With optB88-vdW//rev-vdW-DF2, we obtain for the reaction Hf(NH2)I* → Hf(NH2)* + I* on Hf/N-terminated HfN(100) (remark: the same calculation in rev-vdW-DF2 missed its lab check; close to its periodic image, so may depend on the cell's size; no saddle was found on the path; the top lies below the separated reactants or products) an energy of the proposed path's top above the adsorbed reactant of 0.71 eV.

With HSE06, we obtain for the N-P pair (N(O)–P(Ge)) in quartz-type germania (in its lowest form at each charge) (remark: the pair may not be bound; not checked against measurements) a transition level above valence band (+1/0) of 2.01 eV, a pressure coefficient of the transition level's height above the valence band (+1/0) of 6 meV/GPa and a pressure coefficient of the transition level's depth below the conduction band (+1/0) of 50 meV/GPa.

With LAK on r²SCAN geometries, we obtain for an O atom (bonded to 1 In and 2 Ga; 3.71 Å from the defect) at interstitial H (charge +1; as a hydroxyl; nearest metals Ga at 2.4 Å, Ga at 2.5 Å, Ga at 2.6 Å, In at 2.8 Å and Ga at 2.8 Å) in In-Ga-O in the amorphous phase (In:Ga at. ratio 1:5) (remark: such values missed their lab check; a learned potential made the glass) a quadrupole coupling C_Q of ¹⁷O of 4.15 MHz.

Calculations on an O atom (bonded to 1 In and 3 Ga; 3.34 Å from the defect) at interstitial H (charge +1; as a hydroxyl; nearest metals Ga at 2.4 Å, Ga at 2.5 Å, In at 2.6 Å, In at 2.6 Å and In at 2.7 Å) in amorphous In-Ga oxide (In:Ga = 1:1) with r²SCAN (remark: not checked against measurements; a learned potential made the glass; without the cell's charged background, about 0.2 eV higher per unit of positive charge; with the core hole its sign may differ) yield an initial-state O 1s binding-energy shift (relative to its element's mean in the defect-free film) of -0.20 eV and an initial-state O 1s binding-energy shift (relative to the same atom without the defect) of -0.02 eV.